DFT results

The (0001) surface of Mo3TlTe3 [P63/m] (9.2 Å film) was studied in SevenNet-l3i5 (machine-learned potential), where its surface energy equals 0.58 J/m2. Ga2AlAs2Sb (100) [Pmn2_1, #31] (8.2 Å film) was studied in DFT-PBE (remark: doubtful: it includes the strain energy of another functional's geometry), where its surface energy equals 0.53 J/m2. Within DFT-PBEsol, MnP-type nickel monosilicide (110) (8.4 Å film) is found to have a surface energy of 2.25 J/m2. Within DFT-PBEsol, anatase hafnium oxide (100) (7.9 Å film) is found to have a surface energy of 1.10 J/m2. ZrGeSb (100) [P4/nmm, #129] (9.5 Å film) was studied in SevenNet-0 (machine-learned potential), where its surface energy equals 1.08 J/m2. Within DFT (LDA), BaAlSi (11-20) [P-6m2, #187] (10.7 Å film) (remark: doubtful: it includes the strain energy of another functional's geometry) is found to have a surface energy of 1.02 J/m2. Within DFT-r2SCAN, B20 chromium monosilicide (001) (4.5 Å film) (remark: doubtful: it includes the strain energy of another functional's geometry) is found to have a surface energy of 1.85 J/m2. CdHgZnTe3 (100) [Imm2, #44] (4.5 Å film) was studied in DFT (LDA) (remark: doubtful: it includes the strain energy of another functional's geometry), where its surface energy equals 0.28 J/m2. Within vdW-DF-cx, Ba3Al2Si2 (010) [Immm, #71] (7.7 Å film) (remark: doubtful: it includes the strain energy of another functional's geometry) is found to have a surface energy of 1.06 J/m2. Within DFT-PBEsol, the (10-10) surface plane of palladosilicide (palladium silicide) (22.4 Å film) is found to have a surface energy of 1.71 J/m2. Within DFT-r2SCAN, AgCuAl2 (100) [Imm2, #44] (7.3 Å film) (remark: doubtful: it includes the strain energy of another functional's geometry) is found to have a surface energy of 1.03 J/m2. rock salt tin selenide (001) [Fm-3m, #225] (12.1 Å film) was studied in PET-OMat-S (machine-learned potential), where its surface energy equals 0.06 J/m2. The (110) surface of AlScGaN3 [I4mm] (6.5 Å film) was studied in DFT-PBEsol, where its surface energy equals 1.08 J/m2. The (001) surface plane of LiH (lithium hydride) [Fm-3m, #225] (22.1 Å film) was studied in rSCAN, where its surface energy equals 0.36 J/m2. The (001) surface of rock-salt PbSe [Fm-3m] (15.4 Å film) was studied in revPBE (remark: doubtful: it includes the strain energy of another functional's geometry), where its surface energy equals 0.13 J/m2. YSc2N3 (110) [I4/mmm, #139] (6.9 Å film) was studied in DFT-PBEsol, where its surface energy equals 1.12 J/m2. Within rigid-ion Morse (force field), ordered Mg0.75Zn0.25O (010) [C2/m, #12] (6.0 Å film) is found to have a surface energy of 1.98 J/m2. Within r2SCAN+rVV10, TiVCN (110) [P4/mmm, #123] (6.2 Å film) (remark: doubtful: it includes the strain energy of another functional's geometry) is found to have a surface energy of 1.82 J/m2. The (100) surface plane of TlGaSe2 (thallium gallium diselenide) [I4/mcm, #140] (7.8 Å film) was studied in DFT-PBE (remark: doubtful: it includes the strain energy of another functional's geometry), where its surface energy equals 0.09 J/m2. Within MACE-MPA-0 (machine-learned potential), NiPdGe2 (100) [Pmn2_1, #31] (7.0 Å film) is found to have a surface energy of 1.15 J/m2. MnCoS2 (11-20) [R-3m, #166] (5.3 Å film) was studied in DFT-PBEsol (remark: doubtful: it includes the strain energy of another functional's geometry), where its surface energy equals 0.83 J/m2. The (11-20) surface of AgCuAl3 [P3m1] (6.3 Å film) was studied in DFT-PBEsol, where its surface energy equals 0.99 J/m2. rutile zinc fluoride (001) (6.3 Å film) was studied in DFT-PBE, where its surface energy equals 0.54 J/m2. polar orthorhombic zirconia (100) (8.0 Å film) was studied in revPBE (remark: doubtful: it includes the strain energy of another functional's geometry), where its surface energy equals 0.96 J/m2. When ZrO2 (monoclinic, P21/c) is measured, the mean surface energy is 2.9 J/m² (surface enthalpy, hydrated surface, averaged over facets, calorimetry on nanoparticles). Within PBE+D3(BJ), B1 magnesium oxide (110) (22.3 Å film) (remark: doubtful: it includes the strain energy of another functional's geometry) is found to have a surface energy of 2.85 J/m2. When MgO (Fm-3m) is measured, the surface energy is 1.2 J/m² (experimental). Within PET-OMat-S (machine-learned potential), MnCo2 (0001) [P-3m1, #164] (5.9 Å film) is found to have a surface energy of 2.17 J/m2. Within MACE-MPA-0 (machine-learned potential), the (11-20) surface of Pb2SSe [R-3m] (6.4 Å film) is found to have a surface energy of 0.44 J/m2. Li2Pt3B (001) [P4_332, #212] (10.1 Å film) was studied in BLYP (remark: doubtful: it includes the strain energy of another functional's geometry), where its surface energy equals 1.06 J/m2. Within DFT-PBE, ordered AlP0.8As0.2 (100) [I-4, #82] (13.2 Å film) is found to have a surface energy of 1.46 J/m2. The (110) surface of zinc-blende InP [F-43m] (10.5 Å film) was studied in DFT-PBE, where its surface energy equals 0.58 J/m2. Experimentally, it has a surface energy of 0.86 J/m² ((110) face, fracture surface energy). The (11-20) surface of CdSnAs2 [R-3m] (8.0 Å film) was studied in optB88-vdW (remark: doubtful: it includes the strain energy of another functional's geometry), where its surface energy equals 0.55 J/m2. Within MACE-MPA-0 (machine-learned potential), D011 nickel trialuminide (010) (3.7 Å film) is found to have a surface energy of 1.49 J/m2.